Relaxed structures from a DFT study of the reaction O-V(NMe2)3* + H2O + H2O → O-V(NMe2)2(OH)* + HNMe2 + H2O (co-reactant's ligand exchange; following O-H* + V(NMe2)4 → O-V(NMe2)3* + HNMe2; the grafted V is bonded to one O of the surface) on α-cristobalite SiO2(101) with 4.9 single silanols per nm²

They can include metastable forms and reference structures, such as a clean host or a free molecule. Learned potentials proposed many of the starting structures, and made any amorphous part.

A slab (C6H33N3O64Si32V, net moment 1 μB), relaxed in r2SCAN+rVV10 with the first 40 atoms held:
139
Lattice="12.8567 0 0 -2.0524 12.6918 0 0 0 27.5" pbc="T T F"
H 7.08 2.814 6
H 3.353 5.987 6
H -0.375 9.16 6
H 8.755 12.333 6
H 1.73 0.184 6.474
H 10.859 3.357 6.474
H 7.132 6.53 6.474
H 3.405 9.703 6.474
O 5.86 1.102 7.332
O 2.133 4.275 7.332
O 11.262 7.448 7.332
O 7.535 10.621 7.332
Si 6.589 2.542 7.355
Si 2.862 5.715 7.355
Si -0.866 8.888 7.355
Si 8.264 12.061 7.355
Si 2.254 0.294 7.843
O 9.266 0.518 7.774
Si 11.383 3.467 7.843
O 5.539 3.691 7.774
Si 7.656 6.64 7.843
O 1.812 6.864 7.774
Si 3.929 9.813 7.843
O 10.942 10.037 7.774
O 0 2.816 7.898
O 9.129 5.989 7.898
O 5.402 9.162 7.898
O 1.675 12.335 7.898
Si 5.232 0.017 8.345
O 2.383 1.84 8.29
Si 1.505 3.19 8.345
O 11.512 5.013 8.29
Si 10.634 6.363 8.345
O 7.785 8.186 8.29
Si 6.907 9.536 8.345
O 4.058 11.358 8.29
O 7.806 2.577 8.414
O 4.078 5.75 8.414
O 0.351 8.923 8.414
O 9.48 12.096 8.414
Si 9.107 1.72 8.854
O 10.408 2.677 8.863
Si 5.376 4.889 8.854
O 6.679 5.845 8.865
Si 1.651 8.067 8.855
O 2.955 9.019 8.863
Si 10.776 11.238 8.85
O -0.775 12.191 8.865
O 5.274 0.655 9.826
O 1.521 3.842 9.817
O 10.665 7 9.825
O 6.911 10.172 9.828
O 5.177 4.298 10.346
O 10.543 10.67 10.343
O 8.935 1.153 10.356
O 1.465 7.508 10.362
O 0.089 2.157 11.233
O 9.188 5.341 11.225
O 1.753 11.663 11.185
Si 4.601 0.38 11.265
Si 0.858 3.584 11.257
Si 9.984 6.752 11.26
O 5.486 8.505 11.267
Si 6.257 9.932 11.282
O 3.575 1.589 11.594
O -0.165 4.784 11.606
O 8.972 7.962 11.592
O 5.24 11.131 11.636
Si 9.398 1.366 11.895
Si 5.648 4.501 11.884
Si 1.925 7.722 11.902
Si 11.056 10.86 11.866
O -0.334 10.225 12.036
O 7.128 3.907 12.125
O 10.873 0.766 12.159
O 5.752 6.066 12.25
O 3.393 7.108 12.163
O 9.515 2.935 12.271
O 2.023 9.279 12.313
O -1.674 12.422 12.265
O 5.741 0.382 12.412
Si 12.426 1.122 12.377
O 2.032 3.613 12.367
Si 8.669 4.304 12.365
O 11.135 6.761 12.399
Si 4.95 7.46 12.389
O 7.437 9.948 12.389
Si 1.193 10.674 12.351
Si 3.33 2.715 12.727
Si -0.392 5.91 12.749
Si 8.75 9.08 12.745
O 8.34 0.592 12.831
O 4.613 3.697 12.839
O 0.868 6.92 12.839
O 10.024 10.076 12.842
Si 5.039 12.254 12.796
O 1.374 11.444 13.744
O -0.171 1.813 13.834
O 8.877 5.015 13.822
O 5.173 8.093 13.868
H 0.758 1.82 14.113
O 2.914 1.994 14.131
H 6.08 8.292 14.135
H 9.776 4.969 14.175
O -0.716 5.189 14.176
H 8.67 7.412 14.234
O 8.436 8.346 14.165
H 3.244 1.097 14.277
H -0.382 4.294 14.3
O 4.938 11.607 14.271
H 4.234 10.98 14.502
H 1.658 8.548 14.88
H 5.306 0.543 15.203
H 3.309 8.038 15.187
H 11.213 9.189 15.205
H 10.787 11.61 15.187
C 2.454 8.556 15.634
V 1.388 11.065 15.569
H 1.14 0.007 15.972
N 2.809 9.919 15.999
N -0.367 10.668 16.007
C -1.376 11.713 16.031
H -0.21 8.567 16.052
C -0.969 9.349 16.057
C 4.916 0.775 16.195
H 4.582 1.819 16.207
H 2.104 7.977 16.501
N 1.777 12.569 16.548
H 4.735 9.489 16.713
H 5.748 0.68 16.905
H 11.292 9.234 16.973
C 3.808 9.975 17.044
H 10.885 11.666 16.954
H 4.04 11.01 17.29
C 3.284 0.178 17.857
H 2.893 1.203 17.889
H 3.473 9.461 17.957
H 0.43 12.177 18.106
H 4.062 0.101 18.629

A slab (C6H33N3O64Si32V, net moment 1 μB), relaxed in r2SCAN+rVV10 with the first 40 atoms held:
139
Lattice="12.8567 0 0 -2.0524 12.6918 0 0 0 27.5" pbc="T T F"
H 7.08 2.814 6
H 3.353 5.987 6
H -0.375 9.16 6
H 8.755 12.333 6
H 1.73 0.184 6.474
H 10.859 3.357 6.474
H 7.132 6.53 6.474
H 3.405 9.703 6.474
O 5.86 1.102 7.332
O 2.133 4.275 7.332
O 11.262 7.448 7.332
O 7.535 10.621 7.332
Si 6.589 2.542 7.355
Si 2.862 5.715 7.355
Si -0.866 8.888 7.355
Si 8.264 12.061 7.355
Si 2.254 0.294 7.843
O 9.266 0.518 7.774
Si 11.383 3.467 7.843
O 5.539 3.691 7.774
Si 7.656 6.64 7.843
O 1.812 6.864 7.774
Si 3.929 9.813 7.843
O 10.942 10.037 7.774
O 0 2.816 7.898
O 9.129 5.989 7.898
O 5.402 9.162 7.898
O 1.675 12.335 7.898
Si 5.232 0.017 8.345
O 2.383 1.84 8.29
Si 1.505 3.19 8.345
O 11.512 5.013 8.29
Si 10.634 6.363 8.345
O 7.785 8.186 8.29
Si 6.907 9.536 8.345
O 4.058 11.358 8.29
O 7.806 2.577 8.414
O 4.078 5.75 8.414
O 0.351 8.923 8.414
O 9.48 12.096 8.414
Si 10.775 11.239 8.85
Si 9.109 1.721 8.85
O 10.408 2.679 8.863
Si 5.375 4.89 8.859
O 6.68 5.845 8.865
Si 1.65 8.064 8.855
O 2.954 9.018 8.864
O -0.774 12.187 8.866
O 5.232 0.633 9.845
O 1.532 3.865 9.802
O 10.672 7.004 9.823
O 6.947 10.161 9.828
O 10.518 10.681 10.343
O 8.948 1.154 10.353
O 5.181 4.324 10.365
O 1.455 7.49 10.355
O 0.162 2.114 11.182
Si 0.886 3.566 11.239
O 9.196 5.332 11.209
O 5.492 8.482 11.237
Si 4.612 0.362 11.317
Si 9.997 6.739 11.256
Si 6.277 9.901 11.265
O 1.778 11.636 11.271
O -0.182 4.725 11.598
O 8.982 7.945 11.596
O 5.268 11.113 11.594
O 3.596 1.554 11.72
Si 9.432 1.373 11.884
Si 5.655 4.507 11.906
Si 1.918 7.675 11.897
Si 11.052 10.845 11.86
O -0.347 10.179 11.98
O 10.913 0.785 12.141
O 7.139 3.913 12.131
O 3.401 7.081 12.131
O 9.53 2.939 12.272
O 2.065 3.623 12.332
O 5.766 6.071 12.304
O 2.012 9.225 12.325
O -1.66 12.398 12.291
O 5.798 0.364 12.423
Si 12.473 1.123 12.353
Si 8.681 4.306 12.36
O 11.148 6.732 12.393
Si 4.944 7.458 12.375
O 7.432 9.913 12.4
Si 1.167 10.607 12.371
Si -0.393 5.855 12.741
O 8.385 0.582 12.818
Si 3.334 2.73 12.807
O 0.882 6.845 12.829
Si 8.755 9.057 12.75
O 10.02 10.063 12.842
Si 5.097 12.232 12.758
O 4.634 3.701 12.869
O -0.117 1.876 13.779
O 8.903 5.023 13.814
O 5.15 8.172 13.833
O 1.266 11.292 13.808
H 0.823 1.951 14.028
O 2.824 2.169 14.233
H 9.808 4.975 14.153
O -0.734 5.126 14.16
H 8.706 7.387 14.236
H 6.057 8.168 14.168
O 8.447 8.315 14.169
H 4.94 10.543 14.202
O 4.997 11.505 14.204
H -0.433 4.214 14.255
H 3.166 1.428 14.813
H 3.118 9.646 14.965
H 10.318 11.727 15.043
H 10.907 9.375 15.305
H 5.447 0.007 15.387
H 0.619 0.281 15.632
V 0.96 11.381 15.605
H 5.224 1.674 15.932
C -1.847 11.989 15.853
C 3.029 9.437 16.03
N -0.795 11.002 15.989
H 2.934 8.349 16.143
N 3.54 0.418 16.194
C 4.986 0.626 16.158
C -1.326 9.661 16.161
H -0.516 8.939 16.258
H 3.958 9.746 16.531
N 1.866 10.109 16.577
H 10.424 12.064 16.78
H 5.451 0.375 17.121
H 10.9 9.609 17.059
H 3.06 2.227 17.16
H 1.857 0.941 17.343
C 2.926 1.145 17.293
C 1.593 9.751 17.951
H 1.443 8.667 18.052
H 3.376 0.87 18.256
H 0.695 10.258 18.305
H 2.429 10.028 18.608

A slab (C4H28N2O65Si32V, net moment 1 μB), relaxed in r2SCAN+rVV10 with the first 40 atoms held:
132
Lattice="12.8567 0 0 -2.0524 12.6918 0 0 0 27.5" pbc="T T F"
H 7.08 2.814 6
H 3.353 5.987 6
H -0.375 9.16 6
H 8.755 12.333 6
H 1.73 0.184 6.474
H 10.859 3.357 6.474
H 7.132 6.53 6.474
H 3.405 9.703 6.474
O 5.86 1.102 7.332
O 2.133 4.275 7.332
O 11.262 7.448 7.332
O 7.535 10.621 7.332
Si 6.589 2.542 7.355
Si 2.862 5.715 7.355
Si -0.866 8.888 7.355
Si 8.264 12.061 7.355
Si 2.254 0.294 7.843
O 9.266 0.518 7.774
Si 11.383 3.467 7.843
O 5.539 3.691 7.774
Si 7.656 6.64 7.843
O 1.812 6.864 7.774
Si 3.929 9.813 7.843
O 10.942 10.037 7.774
O 0 2.816 7.898
O 9.129 5.989 7.898
O 5.402 9.162 7.898
O 1.675 12.335 7.898
Si 5.232 0.017 8.345
O 2.383 1.84 8.29
Si 1.505 3.19 8.345
O 11.512 5.013 8.29
Si 10.634 6.363 8.345
O 7.785 8.186 8.29
Si 6.907 9.536 8.345
O 4.058 11.358 8.29
O 7.806 2.577 8.414
O 4.078 5.75 8.414
O 0.351 8.923 8.414
O 9.48 12.096 8.414
Si 9.109 1.722 8.848
Si 10.776 11.239 8.85
O 10.408 2.68 8.861
Si 5.376 4.89 8.853
O 6.678 5.848 8.864
Si 1.649 8.066 8.854
O 2.955 9.016 8.866
O -0.774 12.188 8.866
O 5.28 0.631 9.836
O 1.544 3.832 9.823
O 10.679 7.011 9.819
O 6.887 10.151 9.842
O 8.947 1.155 10.346
O 5.182 4.301 10.346
O 10.529 10.675 10.342
O 1.442 7.497 10.354
O 0.132 2.119 11.22
O 9.169 5.358 11.185
Si 9.987 6.754 11.246
O 1.774 11.652 11.247
Si 4.627 0.369 11.286
Si 0.889 3.55 11.262
O 5.46 8.535 11.35
Si 6.262 9.948 11.318
O 3.595 1.581 11.591
O -0.154 4.735 11.605
O 8.986 7.967 11.585
O 5.283 11.168 11.7
Si 9.427 1.401 11.872
Si 5.662 4.5 11.88
Si 1.908 7.687 11.892
Si 11.057 10.845 11.861
O -0.332 10.197 11.992
O 10.891 0.772 12.133
O 7.144 3.905 12.112
O 3.374 7.056 12.124
O 9.569 2.976 12.221
O 5.763 6.069 12.249
Si 8.683 4.318 12.334
O 2.021 9.239 12.318
O -1.66 12.399 12.285
O 5.756 0.393 12.438
Si 12.445 1.105 12.37
O 2.047 3.573 12.391
O 11.135 6.721 12.388
Si 4.915 7.432 12.402
O 7.456 9.937 12.409
Si 1.184 10.63 12.363
Si 3.365 2.695 12.74
Si -0.396 5.863 12.738
O 8.353 0.69 12.821
O 4.628 3.703 12.838
O 0.858 6.881 12.833
Si 8.766 9.065 12.756
O 10.04 10.06 12.846
Si 5.083 12.317 12.846
O -0.171 1.816 13.822
O 8.893 5.033 13.79
O 1.306 11.332 13.808
O 5.044 7.993 13.931
H 0.741 1.781 14.147
O 3.024 1.944 14.15
H 3.301 1.02 14.207
H 9.787 4.97 14.153
O -0.715 5.145 14.168
H 8.678 7.363 14.202
H 5.93 8.218 14.242
O 8.479 8.307 14.168
H -0.427 4.228 14.264
O 5.048 11.762 14.342
H -0.981 8.434 14.538
H 4.472 11.022 14.655
H 3.778 9.051 14.939
H -1.023 10.143 14.997
C -0.742 9.147 15.338
O 3.468 9.901 15.293
V 1.758 10.527 15.424
H 0.872 7.008 15.508
N 0.67 9.098 15.67
H 4.992 0.004 15.916
C 1.085 7.818 16.213
H -1.358 8.893 16.209
H 2.151 7.827 16.436
C 4.397 0.018 16.842
H 3.86 0.974 16.866
N 1.431 11.581 16.887
H 0.538 7.604 17.141
H 3.062 12.683 17.672
H 0.037 10.577 18.059
C 0.699 11.44 18.118
H 0.088 12.331 18.313
H 1.372 11.306 18.976

A slab (C4H28N2O65Si32V, net moment 1 μB), relaxed in r2SCAN+rVV10 with the first 40 atoms held:
132
Lattice="12.8567 0 0 -2.0524 12.6918 0 0 0 27.5" pbc="T T F"
H 7.08 2.814 6
H 3.353 5.987 6
H -0.375 9.16 6
H 8.755 12.333 6
H 1.73 0.184 6.474
H 10.859 3.357 6.474
H 7.132 6.53 6.474
H 3.405 9.703 6.474
O 5.86 1.102 7.332
O 2.133 4.275 7.332
O 11.262 7.448 7.332
O 7.535 10.621 7.332
Si 6.589 2.542 7.355
Si 2.862 5.715 7.355
Si -0.866 8.888 7.355
Si 8.264 12.061 7.355
Si 2.254 0.294 7.843
O 9.266 0.518 7.774
Si 11.383 3.467 7.843
O 5.539 3.691 7.774
Si 7.656 6.64 7.843
O 1.812 6.864 7.774
Si 3.929 9.813 7.843
O 10.942 10.037 7.774
O 0 2.816 7.898
O 9.129 5.989 7.898
O 5.402 9.162 7.898
O 1.675 12.335 7.898
Si 5.232 0.017 8.345
O 2.383 1.84 8.29
Si 1.505 3.19 8.345
O 11.512 5.013 8.29
Si 10.634 6.363 8.345
O 7.785 8.186 8.29
Si 6.907 9.536 8.345
O 4.058 11.358 8.29
O 7.806 2.577 8.414
O 4.078 5.75 8.414
O 0.351 8.923 8.414
O 9.48 12.096 8.414
Si 10.772 11.237 8.846
Si 9.11 1.72 8.852
O 10.408 2.679 8.863
Si 5.378 4.891 8.852
O 6.679 5.848 8.863
Si 1.651 8.065 8.854
O 2.953 9.021 8.864
O -0.774 12.184 8.868
O 5.244 0.645 9.835
O 1.537 3.828 9.824
O 10.681 7.013 9.818
O 6.913 10.178 9.828
O 5.198 4.306 10.347
O 10.492 10.654 10.324
O 8.957 1.15 10.356
O 1.472 7.485 10.353
O 9.239 5.32 11.199
Si 4.61 0.397 11.3
O 0.154 2.118 11.256
Si 0.9 3.556 11.275
Si 10.016 6.739 11.254
O 5.501 8.511 11.272
Si 6.287 9.926 11.291
O 1.773 11.672 11.27
O -0.142 4.743 11.62
O 8.984 7.927 11.602
O 3.607 1.603 11.678
O 5.276 11.121 11.683
Si 11.062 10.806 11.827
Si 9.457 1.365 11.884
Si 5.699 4.516 11.873
Si 1.951 7.683 11.888
O -0.329 10.138 11.881
O 10.923 0.747 12.143
O 7.177 3.906 12.1
O 3.426 7.077 12.134
O 5.817 6.083 12.238
O -1.633 12.358 12.243
O 9.573 2.932 12.262
Si 8.718 4.295 12.347
O 2.048 9.245 12.291
Si 1.158 10.598 12.318
O 5.79 0.399 12.408
Si 12.485 1.068 12.383
O 2.065 3.606 12.391
O 11.172 6.747 12.386
Si 4.973 7.45 12.383
O 7.476 9.935 12.387
Si -0.365 5.884 12.748
O 8.395 0.608 12.833
Si 3.383 2.757 12.803
O 4.67 3.741 12.844
O 0.907 6.881 12.835
Si 8.775 9.049 12.752
O 10.067 10.022 12.839
Si 5.09 12.285 12.795
O 8.926 5.011 13.802
O 1.125 11.246 13.783
O -0.113 1.714 13.856
O 5.164 8.083 13.87
H 0.806 1.7 14.165
H 9.826 4.963 14.153
O -0.714 5.187 14.18
H 8.693 7.392 14.248
H 6.075 8.222 14.162
O 8.44 8.32 14.17
O 3.024 2.145 14.253
O 4.952 11.71 14.306
H -0.309 4.333 14.363
H 4.353 10.968 14.5
H 3.686 1.599 14.736
H 1.621 8.761 14.984
H 5.591 0.354 15.227
H 3.229 8.141 15.36
O 4.673 0.418 15.537
H -0.852 10.335 15.486
V 1.737 11.522 15.455
C 2.425 8.79 15.722
N 2.913 10.153 15.9
C -0.861 10.834 16.457
H -1.742 11.487 16.486
N 0.349 11.61 16.647
H 2.043 8.382 16.667
H 4.778 9.62 16.709
C 3.909 10.243 16.954
H 4.253 11.272 17.07
H -0.979 10.073 17.239
H 3.509 9.893 17.915
C 0.412 12.295 17.921
H 3.392 0.169 18.002
H 1.627 0.306 18.019
H 0.354 11.588 18.759

A slab (C4H28N2O65Si32V, net moment 1 μB), relaxed in r2SCAN+rVV10 with the first 40 atoms held:
132
Lattice="12.8567 0 0 -2.0524 12.6918 0 0 0 27.5" pbc="T T F"
H 7.08 2.814 6
H 3.353 5.987 6
H -0.375 9.16 6
H 8.755 12.333 6
H 1.73 0.184 6.474
H 10.859 3.357 6.474
H 7.132 6.53 6.474
H 3.405 9.703 6.474
O 5.86 1.102 7.332
O 2.133 4.275 7.332
O 11.262 7.448 7.332
O 7.535 10.621 7.332
Si 6.589 2.542 7.355
Si 2.862 5.715 7.355
Si -0.866 8.888 7.355
Si 8.264 12.061 7.355
Si 2.254 0.294 7.843
O 9.266 0.518 7.774
Si 11.383 3.467 7.843
O 5.539 3.691 7.774
Si 7.656 6.64 7.843
O 1.812 6.864 7.774
Si 3.929 9.813 7.843
O 10.942 10.037 7.774
O 0 2.816 7.898
O 9.129 5.989 7.898
O 5.402 9.162 7.898
O 1.675 12.335 7.898
Si 5.232 0.017 8.345
O 2.383 1.84 8.29
Si 1.505 3.19 8.345
O 11.512 5.013 8.29
Si 10.634 6.363 8.345
O 7.785 8.186 8.29
Si 6.907 9.536 8.345
O 4.058 11.358 8.29
O 7.806 2.577 8.414
O 4.078 5.75 8.414
O 0.351 8.923 8.414
O 9.48 12.096 8.414
Si 10.772 11.237 8.846
Si 9.11 1.72 8.852
O 10.408 2.679 8.863
Si 5.378 4.891 8.852
O 6.679 5.848 8.863
Si 1.651 8.065 8.854
O 2.952 9.021 8.864
O -0.774 12.184 8.868
O 5.244 0.645 9.836
O 1.536 3.829 9.823
O 10.681 7.013 9.818
O 6.912 10.178 9.828
O 5.198 4.304 10.346
O 10.492 10.654 10.324
O 8.958 1.149 10.356
O 1.473 7.485 10.353
O 9.241 5.319 11.199
Si 4.612 0.397 11.301
O 0.157 2.117 11.256
Si 0.901 3.556 11.275
Si 10.017 6.739 11.255
O 5.504 8.51 11.273
Si 6.289 9.926 11.292
O 1.776 11.671 11.271
O -0.143 4.741 11.62
O 8.985 7.926 11.604
O 3.607 1.602 11.68
O 5.277 11.12 11.686
Si 11.064 10.805 11.827
Si 9.459 1.364 11.883
Si 5.701 4.514 11.871
Si 1.954 7.681 11.887
O -0.327 10.138 11.878
O 10.926 0.746 12.142
O 7.178 3.904 12.097
O 3.428 7.075 12.132
O 5.819 6.081 12.235
O -1.63 12.357 12.244
O 9.575 2.93 12.262
Si 8.719 4.294 12.346
O 2.05 9.243 12.291
Si 1.16 10.596 12.317
O 5.792 0.4 12.409
Si 12.488 1.067 12.382
O 2.067 3.609 12.389
O 11.174 6.746 12.386
Si 4.976 7.449 12.383
O 7.479 9.936 12.386
Si -0.364 5.883 12.747
O 8.397 0.607 12.833
Si 3.383 2.758 12.802
O 4.671 3.739 12.844
O 0.909 6.878 12.834
Si 8.777 9.049 12.752
O 10.07 10.021 12.84
Si 5.091 12.285 12.797
O 8.925 5.009 13.802
O 1.124 11.241 13.784
O -0.111 1.713 13.856
O 5.168 8.078 13.871
H 0.808 1.702 14.163
H 9.825 4.961 14.154
O -0.714 5.186 14.18
H 6.078 8.219 14.162
O 8.44 8.322 14.171
O 3.021 2.149 14.252
H 8.694 7.395 14.251
O 4.953 11.715 14.31
H -0.307 4.333 14.364
H 4.347 10.979 14.511
H 3.682 1.601 14.736
H 1.642 8.761 14.994
H 5.582 0.373 15.201
H 3.257 8.16 15.371
O 4.668 0.431 15.525
H -0.856 10.362 15.479
V 1.735 11.532 15.454
C 2.446 8.801 15.731
N 2.917 10.169 15.909
C -0.864 10.855 16.452
H -1.742 11.511 16.485
N 0.35 11.625 16.647
H 2.069 8.39 16.677
H 4.772 9.652 16.751
C 3.897 10.273 16.978
H 4.234 11.304 17.091
H -0.984 10.09 17.23
H 3.485 9.928 17.936
C 0.419 12.299 17.926
H 3.401 0.172 18.008
H 1.636 0.311 18.032
H 0.363 11.587 18.759

A slab (C4H28N2O65Si32V, net moment 1 μB), relaxed in r2SCAN+rVV10 with the first 40 atoms held:
132
Lattice="12.8567 0 0 -2.0524 12.6918 0 0 0 27.5" pbc="T T F"
H 7.08 2.814 6
H 3.353 5.987 6
H -0.375 9.16 6
H 8.755 12.333 6
H 1.73 0.184 6.474
H 10.859 3.357 6.474
H 7.132 6.53 6.474
H 3.405 9.703 6.474
O 5.86 1.102 7.332
O 2.133 4.275 7.332
O 11.262 7.448 7.332
O 7.535 10.621 7.332
Si 6.589 2.542 7.355
Si 2.862 5.715 7.355
Si -0.866 8.888 7.355
Si 8.264 12.061 7.355
Si 2.254 0.294 7.843
O 9.266 0.518 7.774
Si 11.383 3.467 7.843
O 5.539 3.691 7.774
Si 7.656 6.64 7.843
O 1.812 6.864 7.774
Si 3.929 9.813 7.843
O 10.942 10.037 7.774
O 0 2.816 7.898
O 9.129 5.989 7.898
O 5.402 9.162 7.898
O 1.675 12.335 7.898
Si 5.232 0.017 8.345
O 2.383 1.84 8.29
Si 1.505 3.19 8.345
O 11.512 5.013 8.29
Si 10.634 6.363 8.345
O 7.785 8.186 8.29
Si 6.907 9.536 8.345
O 4.058 11.358 8.29
O 7.806 2.577 8.414
O 4.078 5.75 8.414
O 0.351 8.923 8.414
O 9.48 12.096 8.414
Si 10.776 11.238 8.849
Si 9.108 1.72 8.853
O 10.408 2.678 8.863
Si 5.377 4.892 8.856
O 6.68 5.847 8.864
Si 1.649 8.064 8.852
O 2.953 9.018 8.865
O -0.775 12.189 8.866
O 5.232 0.648 9.835
O 1.534 3.845 9.815
O 10.672 7.009 9.821
O 6.935 10.166 9.828
O 1.45 7.477 10.345
O 10.533 10.666 10.339
O 8.947 1.155 10.358
O 5.189 4.328 10.361
O 0.136 2.128 11.219
O 9.209 5.334 11.209
Si 4.603 0.391 11.303
Si 0.884 3.567 11.257
Si 9.999 6.748 11.255
O 5.481 8.509 11.257
Si 6.273 9.924 11.273
O 1.761 11.667 11.259
O -0.166 4.746 11.606
O 8.978 7.948 11.597
O 5.267 11.138 11.605
O 3.594 1.592 11.693
Si 9.428 1.372 11.891
Si 5.67 4.527 11.897
Si 1.927 7.674 11.88
Si 11.062 10.836 11.857
O -0.33 10.185 11.996
O 7.149 3.925 12.129
O 3.402 7.063 12.112
O 10.903 0.77 12.151
O 9.537 2.94 12.269
O 5.785 6.093 12.287
O 2.044 9.232 12.274
O -1.656 12.395 12.268
O 5.787 0.398 12.403
Si 12.462 1.108 12.369
O 2.049 3.61 12.37
Si 8.693 4.309 12.36
O 11.153 6.748 12.389
Si 4.937 7.464 12.376
O 7.439 9.929 12.396
Si 1.193 10.607 12.351
Si -0.386 5.879 12.743
Si 8.756 9.064 12.75
O 8.374 0.599 12.835
Si 3.354 2.75 12.806
O 0.886 6.874 12.832
O 10.031 10.059 12.839
Si 5.076 12.262 12.763
O 4.639 3.737 12.859
O -0.133 1.804 13.823
O 8.916 5.025 13.814
O 1.339 11.26 13.8
O 5.095 8.153 13.85
H 0.797 1.862 14.098
O 2.916 2.157 14.243
H 9.822 4.983 14.151
O -0.73 5.166 14.169
H 8.691 7.399 14.237
H 6.003 8.231 14.173
O 8.439 8.328 14.169
H 4.652 10.635 14.208
O 4.954 11.549 14.213
H -0.381 4.277 14.304
H 3.456 1.591 14.84
H -1.027 12.274 14.845
H 10.715 11.065 15.481
H 2.74 8.147 15.62
V 1.397 11.408 15.604
C -1.347 11.769 15.759
H 1.055 8.612 15.918
O 3.989 0.431 16.004
C 2.077 8.716 16.284
H 4.532 9.652 16.259
N 2.473 10.114 16.317
N -0.229 11.076 16.373
H -1.772 12.523 16.433
H 4.15 11.329 16.676
H 4.47 0.707 16.788
C 3.828 10.296 16.801
H 2.137 8.266 17.285
H -1.351 9.634 17.405
C -0.579 10.391 17.594
H 3.89 10.024 17.863
H 0.294 9.902 18.022
H -0.982 11.093 18.337

A slab (C4H28N2O65Si32V, net moment 1 μB), relaxed in r2SCAN+rVV10 with the first 40 atoms held:
132
Lattice="12.8567 0 0 -2.0524 12.6918 0 0 0 27.5" pbc="T T F"
H 7.08 2.814 6
H 3.353 5.987 6
H -0.375 9.16 6
H 8.755 12.333 6
H 1.73 0.184 6.474
H 10.859 3.357 6.474
H 7.132 6.53 6.474
H 3.405 9.703 6.474
O 5.86 1.102 7.332
O 2.133 4.275 7.332
O 11.262 7.448 7.332
O 7.535 10.621 7.332
Si 6.589 2.542 7.355
Si 2.862 5.715 7.355
Si -0.866 8.888 7.355
Si 8.264 12.061 7.355
Si 2.254 0.294 7.843
O 9.266 0.518 7.774
Si 11.383 3.467 7.843
O 5.539 3.691 7.774
Si 7.656 6.64 7.843
O 1.812 6.864 7.774
Si 3.929 9.813 7.843
O 10.942 10.037 7.774
O 0 2.816 7.898
O 9.129 5.989 7.898
O 5.402 9.162 7.898
O 1.675 12.335 7.898
Si 5.232 0.017 8.345
O 2.383 1.84 8.29
Si 1.505 3.19 8.345
O 11.512 5.013 8.29
Si 10.634 6.363 8.345
O 7.785 8.186 8.29
Si 6.907 9.536 8.345
O 4.058 11.358 8.29
O 7.806 2.577 8.414
O 4.078 5.75 8.414
O 0.351 8.923 8.414
O 9.48 12.096 8.414
Si 10.774 11.237 8.85
Si 9.108 1.72 8.851
O 10.408 2.678 8.863
Si 5.377 4.89 8.851
O 6.679 5.847 8.864
Si 1.651 8.066 8.857
O 2.954 9.021 8.863
O -0.775 12.188 8.866
O 5.255 0.631 9.84
O 1.53 3.842 9.817
O 10.668 7.011 9.821
O 6.912 10.179 9.824
O 5.189 4.291 10.341
O 10.519 10.666 10.337
O 8.944 1.152 10.353
O 1.475 7.511 10.368
O 0.115 2.149 11.236
O 9.195 5.354 11.216
Si 4.599 0.391 11.295
Si 0.871 3.581 11.258
Si 9.99 6.764 11.256
O 5.46 8.541 11.268
Si 6.254 9.955 11.276
O 1.739 11.68 11.277
O 3.594 1.616 11.624
O -0.162 4.776 11.599
O 8.974 7.97 11.592
O 5.253 11.172 11.621
Si 9.422 1.381 11.884
Si 5.672 4.52 11.87
Si 1.93 7.715 11.912
Si 11.042 10.845 11.857
O -0.351 10.187 11.987
O 7.147 3.918 12.125
O 10.891 0.77 12.153
O 9.544 2.951 12.247
O 5.78 6.092 12.203
O 3.403 7.112 12.18
O 2.017 9.271 12.335
O -1.661 12.405 12.252
O 5.747 0.397 12.436
Si 12.448 1.11 12.375
O 2.042 3.623 12.372
Si 8.69 4.314 12.357
O 11.144 6.763 12.392
Si 4.961 7.471 12.382
O 7.432 9.962 12.383
Si 1.15 10.642 12.379
Si 3.355 2.755 12.748
Si -0.391 5.901 12.743
Si 8.738 9.087 12.744
O 8.356 0.629 12.83
O 4.634 3.743 12.84
O 0.877 6.9 12.842
O 10.016 10.073 12.843
Si 5.063 12.286 12.788
O -0.146 1.793 13.835
O 8.907 5.009 13.82
O 1.213 11.337 13.824
O 5.213 8.076 13.869
H 0.781 1.795 14.119
H 6.134 8.237 14.121
O 2.957 2.091 14.176
H 9.814 4.977 14.154
O -0.731 5.169 14.161
O 8.378 8.347 14.152
H -0.395 4.274 14.28
H 8.697 7.445 14.267
O 4.987 11.628 14.261
H 3.424 1.315 14.527
H 4.268 11.019 14.497
H 1.704 8.782 15.033
H 3.381 8.253 15.188
V 1.552 11.266 15.619
C 2.58 8.8 15.691
H 5.993 0.373 15.788
H 5.194 1.944 15.968
N 2.989 10.175 15.973
N 3.945 0.274 16.272
C 5.246 0.92 16.362
H 2.307 8.283 16.62
H 4.949 9.73 16.574
H 2.903 2.062 16.701
O 0.232 10.639 16.662
H 1.934 0.587 16.826
C 4.059 10.25 16.946
C 2.921 1.011 17.007
H 4.329 11.285 17.143
H 5.576 0.988 17.407
H 0.137 10.85 17.596
H 3.761 9.773 17.89
H 3.127 0.977 18.085
